Simulation summary

Crystal; Symmetry; System; Functional; Remark; CBM effective mass [m₀]; experiment
MgZn3Hg2S6; P1; -; r²SCAN; -; 0.18; -
Ba2Lu2O5; Ima2; (100) plane strained biaxially by +0.75%; PBEsol; -; 0.46; -
tetragonal Br3CsPb; -; -; r²SCAN; -; 0.25; -
CaHLi2P; Cmcm; -; PBEsol; -; 0.99; -
15R-SiC; R3m; +1.5% shear strain between [11-20] and [1-100]; PBEsol; -; 0.34; unstrained SiC (15R, R3m): electron mass 1 m_e
Cd3Be5S4Se4; P3m1; at 8 GPa; r²SCAN; -; 0.33; -
C10H24Cu2N4O8; P-1; at 2 GPa; LDA; "not the ground state; doubtful"; 2.91; -
O4PtSe; Cmcm; -; HSE06; -; 0.46; -